## intermetallic VCo4Ni15 (space group P4/mmm, no. 123)
r2SCAN meta-GGA results
V/N: 10.7 Å3/atom

## Sc2RuB6 (scandium ruthenium boride) (space group Pbam, no. 55)
r2SCAN meta-GGA results
V/N: 9.5 Å3/atom

## intermetallic HfAu4In (space group C2/m, no. 12)
r2SCAN meta-GGA results
V/N: 18.7 Å3/atom

## RbLiMn2Cl6 (space group C2/c)
r2SCAN+U+rVV10 results
V/N: 28.1 Å3/atom

## intermetallic Pd7Cu2Au3 (space group Fmmm, no. 69)
r2SCAN meta-GGA results
V/N: 15.1 Å3/atom

## Cl2CuFTl (space group I4/mcm, no. 140)
r2SCAN meta-GGA results
V/N: 21.1 Å3/atom

## CsRb2NpCl6 (cesium rubidium neptunium chloride) (space group P21/c, no. 14)
r2SCAN+U results
V/N: 37.2 Å3/atom

## Ni4Zn3Ga2 (space group C2/m)
r2SCAN meta-GGA results
V/N: 12.0 Å3/atom

## LiTlCuF6 (lithium thallium copper fluoride) (space group P-31c, no. 163)
r2SCAN meta-GGA results
V/N: 12.1 Å3/atom

## NaMg2IO6 (space group Pnnm)
r2SCAN meta-GGA results
V/N: 11.5 Å3/atom

## Cu2LaO7Ra2Tl (space group Pmm2, no. 25)
r2SCAN meta-GGA results
V/N: 15.7 Å3/atom

## Ag2CuF4 (silver copper fluoride) (space group Cmmm, no. 65)
r2SCAN+U results
V/N: 13.2 Å3/atom